We ran WC on Ag2LiLuP2 (space group P-3m1, trigonal) (lattice parameters set to LiLaAg2P2 values) (remark: doubtful: the gap is so narrow that the bands may be crossed or inverted) and found that its calculated band gap is 0.06 eV.
When Cu4NiRh2 (space group I4/mmm, tetragonal) is calculated with r2SCAN+rVV10, the energy of formation is 0.30 eV/atom.
We ran DFT (PBEsol) on Mg2ZnS2Se (space group Cmc21) and found that its energy of formation is -1.16 eV/atom.
We ran DFT (PBEsol) on TaNi2Ga (space group Fm-3m) and found that its lattice constant a is 5.905 Å, its density is 11.87 g/cm³ and its mean distance to the nearest neighbour is 2.557 Å. As measured, TaNi2Ga (Fm-3m) has a = 5.933 Å (Cu2MnAl type).
When TaMoAu2 (space group Cmmm) is calculated with r2SCAN-L, the volume is 17.0 Å³/atom.
We ran WC on Al2CO (space group I-42d, tetragonal) (remark: doubtful: it includes the strain energy of another functional's geometry) and found that its energy relative to the P-4m2 structure is 0.02 meV/atom.
We ran HISS on HfV5W2 (space group I4/mmm, tetragonal) and found that its calculated band gap is 0.00 eV.
When AsBaH (space group P2_1/m, monoclinic) is calculated with PET-OMat-S (machine-learned potential) (remark: without LO-TO splitting), the top optical phonon is 1898 cm-1.
When CoGaNiZr (space group Imm2, orthorhombic) is calculated with hybrid DFT (HSE06), the calculated band gap is 0.00 eV.
When Pb3Te5Zn2 (space group I-4m2, tetragonal) is calculated with DFT (PBEsol) (remark: doubtful), the mean electronic relative permittivity is 11.38 and the long-wavelength refractive index (mean over directions) is 3.374.
When Mg4SSe4Zn (space group R3m, rhombohedral) is calculated with DFT (PBEsol) (remark: without LO-TO splitting), the top optical phonon is 369 cm-1.
We ran MACE-MPA-0+D3(BJ) (machine-learned potential) on Ba3OSi (space group Imma, orthorhombic) (at 6 gigapascals) and found that its volume is 27.2 Å³/atom.
We ran DFT (PBEsol) on Cd3HgMgSe5 (space group R3m, rhombohedral) and found that its volume is 27.9 Å³/atom.
We ran DFT (PBEsol) on CoSc3 (space group P6_3/mmc, hexagonal) (lattice parameters set to Sc3Sn values) (remark: doubtful: the cells may be in different spin or electronic states, so their differences needn't come from the stated change; without LO-TO splitting) and found that its top optical phonon is 236 cm-1.
When wurtz-stannite Ag2CdS4Si (applied [010]–[100] shear of +2.4%) is calculated with DFT (r2SCAN), the lowest optical phonon at the zone centre (negative if imaginary) is 31.58 cm⁻¹.
We ran DFT (r2SCAN) on Pb5Sn3Se8 (space group R-3m) (on the lattice of Cd5Sn3Se8) and found that its mean distance to the nearest neighbour is 2.888 Å and its mean distance from the Pb site to its 6 nearest neighbours is 2.930 Å.
We ran HISS on stannite-type Cu2GeS4Zn and found that its lowest optical phonon at the zone centre (negative if imaginary) is 86.72 cm⁻¹.
When Ge3Si7 (space group R3m) is calculated with hybrid DFT (HSE06), the volume is 20.9 Å³/atom.
We ran DFT (LDA) on AuCu2Ga3Sn3Zr3 (space group P-1, triclinic) and found that its density of states within about 0.4 eV of the Fermi level is 0.386 states/eV per atom.
We ran optB88-vdW on SnPbGe4S2Te4 (space group Cm) and found that its calculated band gap is 0.59 eV.
When Al3As4In3Sb2 (space group P3m1, trigonal) (at 3 gigapascals) is calculated with DFT (PBEsol), the calculated smallest direct gap is 0.330 eV.
When AgAl5Cu4 (space group P4/mmm, tetragonal) is calculated with HSE03, the volume is 14.1 Å³/atom.
We ran rVV10 on Hf2SnS6 (space group P-3m1) (remark: without LO-TO splitting) and found that its top optical phonon is 339 cm-1.
When Ca (space group Im-3m, cubic) is calculated with DFT (PBEsol), the density of states within about 0.2 eV of the Fermi level is 1.693 states/eV per atom, the mean Fermi velocity is 2.982 10⁵ m/s and the energy relative to the fcc structure is 13.98 meV/atom.